rhombohedral Bi2MnTiO6 (bismuth manganese titanium oxide) (R3, no. 146), (01-12) surface plane; r2SCAN (remark: may be polar); surface energy: 0.7 J/m^2
tetragonal CoO2 (cobalt oxide) (P42/mnm, no. 136), (100) surface plane; r2SCAN; surface energy: 1.6 J/m^2
Cr4AlB4 (Immm), (010) surface; r2SCAN; surface energy: 2.5 J/m^2
orthorhombic PbTa2O6 (lead tantalum oxide) (Pnma, no. 62), (101) surface plane; PBEsol; surface energy: 0.7 J/m^2
(01-12)-oriented rhombohedral Pb2ScSbO6 surface (R3, no. 146); r2SCAN (remark: may be polar); surface energy: 1.0 J/m^2
(110)-oriented monoclinic Ba2Te7O16 surface (C2, no. 5); r2SCAN; surface energy: 0.2 J/m^2
Ag2InGaTe2Se2 (C2), (011) surface; r2SCAN; surface energy: 0.3 J/m^2
(101)-oriented monoclinic NOF3 surface (P21/c, no. 14); r2SCAN+rVV10; surface energy: 0.1 J/m^2
trigonal In2Te (indium telluride) (P-3m1, no. 164), (02-21) surface plane; r2SCAN+rVV10; surface energy: 0.4 J/m^2
(110)-oriented tetragonal BiSn4PTe4 surface (I4/m, no. 87); r2SCAN (remark: perhaps lowered by a distortion); surface energy: 0.2 J/m^2
(001)-oriented tetragonal ThZr5Ge2O16 surface (P-42m, no. 111); r2SCAN; surface energy: 1.1 J/m^2
rhombohedral Zr3N2 (zirconium nitride) (R-3c, no. 167), (11-26) surface plane; r2SCAN; surface energy: 2.2 J/m^2
TaMo2 (P-3m1), (01-11) surface; r2SCAN; surface energy: 3.0 J/m^2
(11-21)-oriented trigonal ordered RbNaSnSbBr0.5Cl0.5 surface (P-3m1, no. 164); r2SCAN+rVV10; surface energy: 0.5 J/m^2
(201)-oriented orthorhombic TaNbFeOsSb2 surface (Pmm2, no. 25), spin polarisation off; r2SCAN (remark: may be polar); surface energy: 2.2 J/m^2
orthorhombic CdSb2 (cadmium antimonide) (Pna21, no. 33), (010) surface plane; r2SCAN+rVV10; surface energy: 0.5 J/m^2
irarsite (IrAsS) (P213), (201) surface; r2SCAN+rVV10; surface energy: 2.1 J/m^2
Mg2In (P-62m), (10-10) surface; r2SCAN; surface energy: 0.7 J/m^2
(001)-oriented orthorhombic BeSiS3 surface (C222, no. 21); r2SCAN+rVV10; surface energy: 0.5 J/m^2
(100)-oriented tetragonal TlAgGeTe3 surface (P4/mcc, no. 124); r2SCAN; surface energy: 0.1 J/m^2
(0001)-oriented hexagonal K-Ba-Au compound KBaAu4 surface (P6/mmm, no. 191), same orientation, cut at a different position; r2SCAN; surface energy: 0.5 J/m^2
tetragonal CdGa2SnP4 (cadmium gallium tin phosphide) (P-42m, no. 111), (110) surface plane; r2SCAN+rVV10; surface energy: 0.9 J/m^2
(10-10)-oriented hexagonal Ni3Sn surface, spin polarisation off; r2SCAN; surface energy: 1.5 J/m^2
VWTc2 (Fm-3m), (111) surface; PBEsol; surface energy: 3.2 J/m^2